Simulation summary

HSE06-D3(BJ)//r²SCAN+rVV10 gives the etch step (*O)2SiF2 + HCl(g) → (*O)SiClF2 + *OH (HCl breaking the Si-O back bond; once the site has reacted with 1 HF) on α-cristobalite SiO2(101) with 4.9 F per nm² (1.63 nm² cell) (remark: not checked against measurements) an adsorption energy of the pre-reaction complex (negative if exothermic) of -0.20 eV, a relative energy of the product (separated reactants = 0) of 0.38 eV and an energy change on forming the product from the separated reactants at the most favourable site identified of 0.00 eV.

r²SCAN gives phosphorus substituting for indium (PIn) in bixbyite In$_{2}$O$_{3}$ (space group #206) (charge +2, C2 symmetry, local vibrational mode: the 4th highest of 4, mostly of atoms other than the defect's P) a fractional contribution to the mode's kinetic energy from the larger contributor of 2 oxygen atoms 1.59 Å from the defect's phosphorus of 0.26, a fractional contribution to the mode's kinetic energy from the larger contributor of 2 oxygen atoms 1.56 Å from the defect's phosphorus of 0.25, a mode kinetic energy fraction on O at 1.56 Å from the defect P atom (lower value of 2 such neighbors) of 0.25 and a mode kinetic energy fraction on O at 1.59 Å from the defect P atom (lower value of 2 such neighbors) of 0.25.

r²SCAN gives one impact of a neutral 50 eV Ar atom on clean monoclinic HfO$_{2}$(-111) surface (incident along the normal, aimed at a point 0.1 Å from the highest atom, which is O, on a line that passes 0.10 Å from O at the top and 1.82 Å from Hf 0.9 Å below the top, slab at 0 K) (remark: not checked against measurements; one trajectory, not a mean) a reaction energy for initial slab + free projectile → relaxed slab + outgoing species at rest of 1.41 eV.

B3LYP-D4/C-PCM predicts that the first transition state in the aqueous oxidation of the Si-Si bond of SiF-Si under the dimer of a nine-atom cage cut from Si(100) and capped with H (a cluster model of silicon) by H2O2 (3 further explicit waters, etchant at 1 mol/L, multistep oxidation; at this point: Si-O forms and H transfer) has a Si–Si distance to the leaving group of 2.362 Å, an imag. freq. (abs. value) of 200 cm-1, a Si···O distance for the bond being formed of 1.932 Å and an angle of the bond being formed to the leaving-group bond of 92 degrees.

r²SCAN+rVV10 predicts that w-GaN with 6.25% Hf and 2.08% compensating vacancies on the cation sublattice (unstressed, one Ga$_{44}$Hf$_{3}$N$_{48}$ SQS, +P to −P along the lowest unconstrained path located, 48 f.u. switched) has a volume per cation site (TS) of 23.57 Å³, a ratio of lattice constants c/a at the transition state of 1.633 and a calculated band-gap energy (at the transition state) of 1.36 eV.

HSE06 on r²SCAN geometries predicts that an In atom (bonded to 6 O at 2.15 to 2.34 Å) in amorphous InGaZnO4 (cooled at 3 K/ps) (defect-free, quenched sample 4) (remark: such values missed their lab check, which had only other elements; a learned potential made the glass; the sign means little, as η is near 1) has a ¹¹⁵In nuclear quadrupole coupling constant (C_Q) of 117 MHz.

r²SCAN+rVV10//rev-vdW-DF2 predicts that the reaction Al(CH3)2BrCl* → Al(CH3)2Br* + Cl* on Al-terminated Al3Ti(110) (remark: the same calculation in rev-vdW-DF2 missed its lab check; the path may rise further; only an estimate, as no saddle converged; further bonds break past the saddle) has an E$_{a}$ from the adsorbed reactant of 0.56 eV.

r²SCAN+rVV10 gives N2 adsorbed on Si(100)-(2×1), with one Cl on each dimer atom (coverage 0.85 per nm², intact) (remark: not checked against measurements) an E$_{ad}$ (negative values indicate attraction to the surface) of -0.09 eV.